Calculated properties

[hybrid DFT (HSE06)] Si, Tl substitutional, net charge -1 e: distance from Tl to Si (the 4 nearest Si) = 2.51 Å, stretching force constant between Tl and Si (the 4 nearest Si) = 7.4 eV/Å²